In₃Ga₃Sb₅P (space group P31m, no. 157) was studied in GGA-PBEsol, where its energy of mixing from InGaSb2 and InGaP2 in the P3m1 structure equals -3.139 meV/atom.
AgNO2 (space group Imm2) was studied in r2SCAN+D3(BJ), where its computed smallest direct gap equals 1.868 eV.
Within r2SCAN meta-GGA, CoRu3Si8 (space group Pm-3m) is found to have a density of states within about 0.4 eV of the Fermi level of 0.438 states/eV per atom.
Within GGA-PBE, FeNi₂O₄ (space group Fd3̄m, no. 227) (remark: doubtful) is found to have a density of states within about 0.4 eV of the Fermi level of 0.774 states/eV per atom.
Within vdW-DF-C09, a two-dimensional crystal of GeBi₂Te₄ (space group R3̄m, no. 166) (1 layer) is found to have an ionization energy of 5.24 eV.
Within HSE06@PBE, zinc-blende SnC is found to have a computed band gap of 1.68 eV.
The (0001) surface plane of α-quartz SiO₂ (5.5 Å film) was studied in HSE06@PBE, where its computed band gap equals 5.40 eV. Experiment gives bulk SiO2 (quartz, P3121) a band gap of 9.0 eV (approximate).
Heusler LiIrGa₂ was studied in GGA-PBEsol, where its formation energy equals -0.50 eV/atom.